Be impurity in Mo₂C (dimolybdenum carbide) in Pbcn (element-rich limits at μi = μi(pure element) or where a vacancy formation energy reaches zero, other compounds neglected) was studied in RPBE on r2SCAN geometries (remark: the same calculation in r2SCAN missed its lab check), where its activation energy for Mo-vacancy-mediated diffusion at equilibrium under Mo-rich conditions, referenced to the most stable site equals 4.57 eV and its equilibrium Ea for Mo-vacancy-assisted diffusion from the ground-state site, C-rich equals 4.29 eV.
Within r2SCAN meta-GGA, K impurity in MoC (molybdenum monocarbide) in P6̄m2 (element-rich limits at μi = μi(pure element) or where a vacancy formation energy reaches zero, other compounds neglected) (remark: this method missed its lab check; this route is in doubt) is found to have an activation energy for Mo-vacancy-mediated diffusion at equilibrium under Mo-rich conditions, referenced to the most stable site of 7.45 eV and an equilibrium Ea for Mo-vacancy-assisted diffusion from the ground-state site, C-rich of 7.02 eV.
Within PBEsol on r2SCAN geometries, Bi impurity in Mo₃Si (trimolybdenum silicide) in Pm3̄n (element-rich limits at μi = μi(pure element) or where a vacancy formation energy reaches zero, other compounds neglected) (remark: the same calculation in r2SCAN missed its lab check; this route is in doubt) is found to have an activation energy for Mo-vacancy-mediated diffusion at equilibrium under Mo-rich conditions, referenced to the most stable site of 6.49 eV and an equilibrium Ea for Mo-vacancy-assisted diffusion from the ground-state site, Si-rich of 4.02 eV.
Within optB86b-vdW on r2SCAN geometries, Re impurity in MoSi₂ (molybdenum disilicide) in I4/mmm (element-rich limits at μi = μi(pure element) or where a vacancy formation energy reaches zero, other compounds neglected) (remark: the same calculation in r2SCAN missed its lab check; may not be converged with the cell's size; this route is in doubt) is found to have an activation energy for Mo-vacancy-mediated diffusion at equilibrium under Mo-rich conditions, referenced to the most stable site of 9.54 eV and an equilibrium Ea for Mo-vacancy-assisted diffusion from the ground-state site, Si-rich of 8.16 eV.
Sn impurity in Mo₃Al in Pm3̄n (element-rich limits at μi = μi(pure element) or where a vacancy formation energy reaches zero, other compounds neglected) was studied in PBEsol on r2SCAN geometries (remark: the same calculation in r2SCAN missed its lab check; this route is in doubt), where its activation energy for Mo-vacancy-mediated diffusion at equilibrium under Mo-rich conditions, referenced to the most stable site equals 7.86 eV and its equilibrium Ea for Mo-vacancy-assisted diffusion from the ground-state site, Al-rich equals 6.27 eV.